formula & case & theory & remark & result \\
\hline
bare anatase TiO2(101) & ordered monolayer of the phosphonic acid C11H25O4P (R-PO(OH)2 → RPO3H* + H*, R = 11-hydroxyundecyl, H* on a surface anion), 2.58 molecules per nm², 1 per cell & optB88-vdW on rev-vdW-DF2 geometries & this kind of calculation missed its lab check; such changes were mostly too negative & ΔΦ (vacuum level shift, no band bending) -0.78 eV \\
(0001) face of bare ruthenium & ordered monolayer of the phosphonic acid C2H7O3P (R-PO(OH)2 → RPO3H* + ½ H2, R = ethyl), coverage 4.54 molecules nm⁻², 2 per surface cell & optB88-vdW on rev-vdW-DF2 geometries & this kind of calculation missed its lab check; such changes were mostly too negative; noisy by about 0.05 eV & work function difference (coated minus uncoated) -2.70 eV \\
(111) face of bare rhodium & ordered monolayer of the thiol C4H10S (R-SH → RS* + ½ H2, R = butyl), coverage 4.02 molecules nm⁻², 1 per surface cell & BEEF-vdW on rev-vdW-DF2 geometries & this kind of calculation missed its lab check; such changes were mostly too negative & work function difference (coated minus uncoated) -1.44 eV \\
clean Cu2O(111) surface & ordered monolayer of the alcohol C10H5F17O (R-OH → RO* + H*, R = 1H,1H,2H,2H-perfluorodecyl, H* on a surface anion), coverage 1.61 molecules nm⁻², 1 per surface cell & r2SCAN+rVV10 on rev-vdW-DF2 geometries & this kind of calculation missed its lab check; such changes were mostly too negative; a non-stoichiometric surface may be more stable; protons moved, so the layer isn't quite the equation's product; includes a rearrangement of the surface; the reference surface relaxed to a lower form & ΔΦ (vacuum level shift, no band bending) -1.05 eV \\
clean monoclinic HfO2(-111) & ordered monolayer of the thiol C6H6S (R-SH → RS* + H*, R = phenyl, H* on a surface anion), coverage 4.58 molecules nm⁻², 2 per surface cell & r2SCAN+rVV10 on rev-vdW-DF2 geometries & this kind of calculation missed its lab check; such changes were mostly too negative; protons moved, so the layer isn't quite the equation's product & ΔΦ (vacuum level shift, no band bending) -1.13 eV \\
(111) face of bare copper & ordered monolayer of the phosphonic acid C6H7O3P (R-PO(OH)2 → RPO3* + H2, R = phenyl), coverage 5.21 molecules nm⁻², 2 per surface cell & optB88-vdW on rev-vdW-DF2 geometries & this kind of calculation missed its lab check; such changes were mostly too negative; noisy by about 0.05 eV; includes a rearrangement of the surface; without spin, though the layer may be magnetic & work function difference (coated minus uncoated) -0.85 eV \\
(111) face of bare platinum & ordered monolayer of the thiol C12H10S (R-SH → RS* + ½ H2, R = biphenyl-4-yl), coverage 3.75 molecules nm⁻², 1 per surface cell & BEEF-vdW on rev-vdW-DF2 geometries & this kind of calculation missed its lab check; such changes were mostly too negative & work function difference (coated minus uncoated) -1.84 eV \\
(111) face of bare gold & ordered monolayer of the alkyne C20H38 (R-C≡CH → RCC* + ½ H2, R = octadecyl), coverage 3.92 molecules nm⁻², 2 per surface cell & rev-vdW-DF2 & this kind of calculation missed its lab check; such changes were mostly too negative; without the herringbone reconstruction & work function difference (coated minus uncoated) -1.92 eV \\